rocksalt SnSb, indium replacing antimony (In_Sb), sublattice concentration 1/16 by DFT (r2SCAN) (remark: doubtful: it includes the strain energy of another functional's geometry) -> energy of substitution 0.2 eV
rhombohedral MoSeTe [R3m], nanosheet, 2 layers thick by PBE+D3(BJ) -> mean distance to the closest neighbouring atom 2.599 Å, vertical distance between the top and bottom atoms 10.07 Å, mean interlayer d-spacing 6.576 Å
WGeSi [Cmcm], (001) surface, 11.5 Å film by PET-OMat-S (machine-learned potential) -> surface energy 1.7 J/m²
wurtzite HgTe, (11-20)-oriented surface, thickness t = 11.5 Å by r2SCAN+rVV10 -> ionisation energy 5.1 eV; vs experiment: HgTe (F-43m): ionisation energy = 5.5 eV (photoelectric threshold)
trigonal TiAsI [P3m1], nanosheet, 1 layer thick by DFT (LDA) -> cleaving energy 0.3 J/m²
monoclinic WAsBr [Pm] by r2SCAN+D3(BJ) -> mean nearest-neighbour (NN) distance of bromine for a coordination number of 3 2.627 Å
trigonal Ga2InAsSb2 [P3m1] by DFT (PBEsol) -> electronic density of states near the Fermi level (within about 0.2 eV) 0.083 states/eV per atom
cubic KRbCrF6 [F-43m] by DFT (PBE) -> net magnetization 0.2 Bohr magnetons per atom
tetragonal ordered In0.25Al0.75As [P-4m2], neutral arsenic-site vacancy (V_As) (next to 2 Al and 2 In), supercell of 32 atoms by DFT (PBE) (remark: doubtful: the moment doesn't fit the electron count, so bands are partly filled on this k-mesh) -> net spin magnetic moment per cell 0.692 Bohr magnetons, maximum spin magnetic moment on a single atom 0.058 Bohr magnetons
rhombohedral Zr5Al2C3 [R-3m], neutral aluminum-site vacancy (V_Al), 30-atom cell, chemical potentials of the pure elements by DFT (PBEsol) -> defect formation energy 2.6 eV
Ge3Si3N8 [P-6], C substituting for N (next to 3 Si), 1 in 16 by DFT (PBEsol) -> energy of substitution 3.8 eV
CaGe2 [P63mc] by PBE+D3(BJ) (remark: doubtful: it includes the strain energy of another functional's geometry) -> E_f -0.5 eV/atom
Janus PtSSe, nanosheet, 1 layer thick by DFT (LDA) (remark: doubtful: it includes the strain energy of another functional's geometry) -> E_f -0.4 eV/atom
rhombohedral La4Ti3O12 [R-3], zirconium replacing lanthanum (Zr_La) (6-fold site), sublattice concentration 1/8 by DFT (PBE) -> lattice parameter a 5.565 Å, lattice parameter c 26.32 Å, mean distance between the dopant and its 6 nearest neighbours 2.155 Å, volume change per atom -1.355 %
monoclinic Cd4ZnHgTe6 [Pm] by DFT (LDA) (remark: doubtful: it includes the strain energy of another functional's geometry) -> mixing energy relative to Cd2HgTe3 and Cd2ZnTe3 in the Pm structure 2.560 meV per atom
P, Si substituting for P in a sheet, 1 in 32 by hybrid DFT (HSE06) -> ionisation energy 6.2 eV